formula	symmetry	case	theory	remark	result
Sr3Zn8Ga3	P-1	neutral Zn-site vacancy (V_Zn) (9-fold site), simulation box of 28 atoms	r2SCAN	-	average outward displacement of the defect's nearest neighbors 0.017 Å; largest host-atom relaxation distance 0.310 Å
Mg5NiO6	C2/m	neutral O vacancy (site 1 of 2), 36-atom cell	r2SCAN	-	average outward displacement of the defect's nearest neighbors -0.005 Å; largest host-atom relaxation distance 0.210 Å
In4Ga2N5As	P1	neutral Ga-on-In antisite defect (Ga_In) (site 1 of 4), simulation box of 24 atoms	r2SCAN	-	average outward displacement of the defect's nearest neighbors -0.136 Å; largest host-atom relaxation distance 0.148 Å
Ta4V3	P6/mmm	neutral Ta-on-vanadium antisite defect (Ta_V), simulation box of 28 atoms	r2SCAN	doubtful: the result may have an error that comes from the set-up or the analysis	average outward displacement of the defect's nearest neighbors 0.063 Å